r2SCAN+rVV10 gives the etch step *MoF3 + *F → MoF4(g) (the Mo is an adatom, and takes F from the terrace) on (110) surface of molybdenum carrying 0.9 F per nm² on the terrace (simulation cell with a 1.12 nm² cross-section parallel to the surface) (remark: a structure isn't fully relaxed) an atomic charge of the reacting F atom at the transition state from Bader analysis of -0.75 e.